Computed values

When orthorhombic O3PrTi (No. 62) is calculated with r2SCAN, the ρ is 6.37 g/cc and the formation energy ΔE_cp relative to the most competing phases is -10 meV/atom.
When Ruddlesden-Popper Ba2O4Zr (No. 139) is calculated with r2SCAN, the ρ is 6.02 g/cc, the formation energy ΔE_cp relative to the most competing phases is -9 meV/atom and the cohesive energy is 6.38 eV/atom.
When tetragonal Au2Hf (No. 139) (spin-unpolarized) is calculated with r2SCAN, the ρ is 17.27 g/cc, the cohesive energy is 5.00 eV/atom and the Fermi-level density of states is 0.533 per eV per atom.
When Ag3Sc2V3O12 (Ia-3d) is calculated with r2SCAN, the ρ is 4.92 g/cc, the formation energy ΔE_cp relative to the most competing phases is 16 meV/atom and the cohesive energy is 5.61 eV/atom.
Measurements on BCr (orthorhombic, Cmcm) find a density of 6.17 g/cm³. We ran r2SCAN on orthorhombic BCr (No. 62) and found that its ρ is 6.17 g/cc, its formation energy ΔE_cp relative to the most competing phases is 30 meV/atom, its cohesive energy is 5.21 eV/atom and its Fermi-level density of states is 0.86 per eV per atom.
When orthorhombic Cr2Lu2O12W (No. 70) is calculated with r2SCAN, the ρ is 5.77 g/cc, the formation energy ΔE_cp relative to the most competing phases is 12 meV/atom and the cohesive energy is 5.96 eV/atom.
When monoclinic GaK2N4Na2V (No. 13) is calculated with r2SCAN, the ρ is 3.25 g/cc and the cohesive energy is 3.54 eV/atom.
When orthorhombic Cs2P2S6 (No. 71) is calculated with r2SCAN, the ρ is 2.73 g/cc, the formation energy ΔE_cp relative to the most competing phases is -69 meV/atom and the cohesive energy is 3.43 eV/atom.
We ran r2SCAN on WIr8Tl (Cmmm) and found that its ρ is 19.46 g/cc, its formation energy ΔE_cp relative to the most competing phases is 114 meV/atom and its Fermi-level density of states is 0.64 per eV per atom.
When tetragonal Ge5Ru3Y2 (No. 128) is calculated with r2SCAN, the ρ is 8.12 g/cc, the formation energy ΔE_cp relative to the most competing phases is 9 meV/atom, the cohesive energy is 5.32 eV/atom and the Fermi-level density of states is 0.29 per eV per atom.
We ran r2SCAN on tetragonal B2Co5FeLu2 (No. 127) and found that its ρ is 10.24 g/cc, its cohesive energy is 5.24 eV/atom and its Fermi-level density of states is 0.193 per eV per atom.
We ran r2SCAN on trigonal N2PtTh2 (No. 164) and found that its ρ is 11.59 g/cc, its formation energy ΔE_cp relative to the most competing phases is 37 meV/atom and its cohesive energy is 7.08 eV/atom.